Computed values

A neutral Cd-site vacancy (V_Cd) in B1 CdO (32-atom host supercell) was studied in r2SCAN, where its average outward movement of the atoms coordinating the defect site equals 0.166 Å and its largest displacement of a host atom equals 0.166 Å.